First-principles data

1. Ga₂GeSiO₇ (space group Cm): DFT (PBE) calculated density 4.634 g/cm^3, average distance from each atom to its closest neighbor 1.729 Å, lattice parameter a 6.585 Å, b 8.118 Å, unit cell dimension c 4.996 Å, lattice parameter β (conventional cell) 109.1 degrees
2. CoCdO₂ (space group P4/mmm): DFT (PBE) (remark: not the ground state) magnetic moment per atom 0.8 μB per atom